First-principles data

formula  space group  case  theory  remark  result  expt.
In$_4$N$_2$PSb  P3m1  (0001)-plane biaxial strain: -3%  LDA  doubtful  total energy per atom referenced to zero strain 14.61 meV per atom  -
NaReCl$_6$  R$\bar{3}$  -  PBEsol  doubtful: two programs disagree under PBEsol  cell volume per atom 27 Å³ per atom  -
Rb$_4$HCl$_2$Br  P2/m  -  rev-vdW-DF2  -  min. optical phonon freq. at Γ (imag. as negative) 36.72 cm⁻¹  -
Ni$_2$Ga$_2$Si  P$\bar{3}$m1  -  HSE06  -  DOS near E$_F$ (about ±0.2 eV) 0.183 states/eV per atom  -
Ta$_2$O$_5$  Cmmm  -  r2SCAN  -  enthalpy of formation -3.1 eV per atom  Ta2O5 (phase not stated): formation enthalpy = -2050 kJ/mol (293 K)
TaMoB2  Amm2  -  PBEsol  -  λ 0.508; electronic MFP λ$_e$ (T = 300 K) 7.249 nm  -
Al5As4Sb  I-4  -  PET-OMat-S (machine-learned potential)  -  bulk modulus B 63 GPa  -
Rh2Cl2IBr3  P1  -  HSE06+D3  -  theoretical density 4.989 g/cm3; mean distance to the closest neighbouring atom 2.425 Å; lattice parameter a 6.202 Å; lattice parameter b 6.285 Å; cell parameter along the c axis 6.558 Å; average nearest-neighbor distance around I (CN = 2) 2.601 Å  -
MnIn2S2Se2  P1  -  PBEsol  -  net spin moment 0.7 μB per atom  -
Rb$_2$PdH$_6$  Fm$\bar{3}$m  under 3 GPa  r2SCAN  -  lattice parameter a 8.132 Å; theoretical density 3.501 g/cm3; mean distance to the closest neighbouring atom 1.908 Å; average nearest-neighbor distance at the 12-coordinate Rb site 2.904 Å  -
LaPdHgGa2  I-4m2  -  r2SCAN  -  enthalpy of formation -0.6 eV per atom  -
Zr$_2$P$_2$TeSe  Imm2  -  rev-vdW-DF2  -  cell volume per atom 21 Å³ per atom  -
CdZn$_3$Se$_2$Te$_2$  Pm  (010)-plane biaxial strain: -2.4%  PBEsol  without LO-TO splitting  highest phonon wavenumber at q = 0 (without LO–TO splitting) 224 cm⁻¹  -
Rh$_4$S$_3$OCl$_4$  P3m1  -  PBEsol  doubtful: it includes the strain energy of another functional's geometry  enthalpy of formation -0.6 eV per atom  -
AgBiOSe  P4/nmm  -  LDA  -  cell volume per atom 18 Å³ per atom  -
YAuOS  Cmme  -  r2SCAN  -  cell volume per atom 18 Å³ per atom  -